Simulation summary

crystal  symmetry  functional  result
KNa2SnF8  P2/m  DFT-r2SCAN  first-neighbor distance r(F–F) 1.96 angstrom; shortest Sn–F distance 1.97 angstrom; shortest Na–F distance 2.24 angstrom; shortest K–F distance 2.68 angstrom
pentaniobium trisilicide  I4/mcm  DFT-r2SCAN  first-neighbor distance r(Nb–Nb) 2.53 angstrom; first-neighbor distance r(Si–Si) 2.53 angstrom; shortest Nb–Si distance 2.65 angstrom